Simulation summary

Interstitial Na in Na7Ba4CaMg4SiO4(PO4)7 in P1 was studied in r²SCAN, where its V(host + one Na atom) − V(host) equals 39.5 Å³.
Within r²SCAN, a native sodium interstitial in ordered K$_{0.25}$Na$_{1.75}$BaMgP$_{2}$O$_{8}$ in #1 is found to have a V(host + one Na atom) − V(host) of 35.1 Å³.